First-principles data

SrCu2O3 [Cmmm], Sc substituting for Sr, 1 in 9 / DFT (r2SCAN) / density of states within about 0.4 eV of the Fermi energy 0.312 states/eV per atom
V₆WGe [Pm-3], molybdenum-for-tungsten substitution, 1 in 4 / r2SCAN+rVV10 / density of states within about 0.4 eV of the Fermi energy 0.851 states/eV per atom
Rh₂Cd₅ [Pbam], neutral rhodium vacancy, 28-atom cell / DFT-PBEsol / density of states within about 0.4 eV of the Fermi energy 0.420 states/eV per atom
LaNpAu₄Ge₄ [Cmmm] / r2SCAN-L / density of states within about 0.4 eV of the Fermi energy 1.108 states/eV per atom
ordered Al₀.₃₇₅Ga₀.₆₂₅P₀.₂₅Sb₀.₇₅ [Pm] / v2-sregTM / density of states within about 0.4 eV of the Fermi energy 0.045 states/eV per atom
PtAu₃ [P-6m2], cobalt-for-platinum substitution, 1 in 9 / DFT-PBEsol (remark: doubtful) / density of states within about 0.4 eV of the Fermi energy 0.481 states/eV per atom
LaZr2CrN4 [P21/m] / MS1 / density of states within about 0.4 eV of the Fermi energy 0.410 states/eV per atom
TaMoS₄ [Pmma] / r2SCAN+D3(BJ) / density of states within about 0.4 eV of the Fermi energy 0.432 states/eV per atom
ScBiSe [P4/nmm] / DFT-PBEsol / density of states within about 0.4 eV of the Fermi energy 0.487 states/eV per atom
Mo4AsP3 [Pm] / optPBE-vdW / density of states within about 0.4 eV of the Fermi energy 0.644 states/eV per atom / energy of mixing ΔE_mix (reference states: MoAs and MoP, both in space group Pnma) 9.055 meV/atom
Ba₅Ge₂Bi [Fmmm] / DFT-PBEsol / density of states within about 0.4 eV of the Fermi energy 0.562 states/eV per atom
Au₁₂AgZn₃ [P4/mmm], neutral gold vacancy (site 4 of 5), 32-atom cell / hybrid DFT (HSE06) / density of states within about 0.4 eV of the Fermi energy 0.236 states/eV per atom